Simulation summary

- amorphous InGaZnO4 (cooled at 3 K/ps), Ga atom (bonded to 4 O; 3.53 Å from the defect) at an O vacancy holding one H (charge +1; as H on metal; the missing O was bonded to 2 In and 1 Ga; nearest metals Ga at 1.8 Å, In at 2.0 Å, In at 2.4 Å, Zn at 3.2 Å and Zn at 3.3 Å): HSE06 on r²SCAN geometries (remark: such values missed their lab check; a learned potential made the glass) gallium-71 quadrupolar coupling C_Q 23.3 MHz